First-principles data

* In on As's site near the interface of HfO2 on In-terminated InAs(001), 1.1 Å into the InAs from interface 2, the lower cation-terminated (001) face of InAs against HfO2, at a site bonded to 4 In: r2SCAN (remark: one site in one model; one charge is only metastable; includes a wider rearrangement of the stack; not converged with the cell's size; its depth differs with its charge; the same calculation in HSE06 missed its lab check) transition level above valence band of InAs (+2/+1) 0.47 eV